According to PBEsol on rescaled r2SCAN geometries, B trapped at a vacancy of Al in V2AlC (P63/mmc) (remark: not checked against measurements) has a log10 of the vacancy-to-host-atom ratio at which half of the boron is trapped at 100 °C of -38.4, a log10 of the vacancy-to-host-atom ratio at which half of the boron is trapped at 400 °C of -22.0 and a log10 of the vacancy-to-host-atom ratio at which half of the boron is trapped at 800 °C of -14.5. At the r2SCAN+rVV10 on rescaled r2SCAN geometries level, the bound vacancy–boron pair in cubic wolfram (Pm-3n) (lowest-energy W site) (remark: not checked against measurements) shows a log10 of the vacancy-to-host-atom ratio at which half of the boron is trapped at 100 °C of -44.9, a log10 of the vacancy-to-host-atom ratio at which half of the boron is trapped at 400 °C of -25.0 and a log10 of the vacancy-to-host-atom ratio at which half of the boron is trapped at 800 °C of -15.7.